{"formula": "GeHfO3", "sg": "R3m, no. 160", "xc": "PET-OMAD-S (machine-learned potential)", "modulus of rigidity (Hill average) [GPa]": 48.47, "VRH Young's modulus [GPa]": 128.8, "C11 [GPa]": 245.8, "C12 [GPa]": 138.9, "C13 [GPa]": 78.79, "C33 [GPa]": 133.4}
{"formula": "Li3Cl2At", "sg": "Imm2, no. 44", "xc": "r2SCAN", "static k value": 5.5}